Calculations on a pair made of an interstitial H atom and Zn-site Li in InGaZnO4 in #10 (ordered cation arrangement, most stable geometry at each charge q) with HSEsol (remark: the supercell may bias an open shell's anisotropy; not checked against measurements) yield a rate of change of the formation energy with equibiaxial tensile strain in (001), charge +1, Fermi level at the top of the valence band of 58 meV/% and a formation energy change per unit tensile strain under [100] uniaxial stress, q = +1, E_F at the valence band maximum of 11 meV/%.